DFT results

At the optB88-vdW level, AlGaN$_2$ (P3m1, #156) (remark: doubtful: it includes the strain energy of another functional's geometry) shows an energy relative to the Cm ordering with 50% unlike pairs of 4.596 meV atom⁻¹.